Computed values

| Crystal | System | Method | Axial stress at an applied strain of 0% [GPa] | Axial stress at an applied strain of 3% [GPa] | Axial stress at an applied strain of 6% [GPa] | Axial stress at an applied strain of 9% [GPa] | Axial stress at an applied strain of 10.5% [GPa] | Axial stress at an applied strain of 11.25% [GPa] |
|---|---|---|---|---|---|---|---|---|
| (112)[1-10] symmetric tilt grain boundary in C11b MoSi2 | pulled along its normal at 0 K with the lateral lattice held, 42-site bicrystal 4.5 Å across at its narrowest with boundaries 14 Å apart, 450 eV cutoff, strain counted from the clean bicrystal's length, tension positive | RPBE | 0.1 | 9.9 | 17.1 | 21.4 | 22.5 | 22.8 |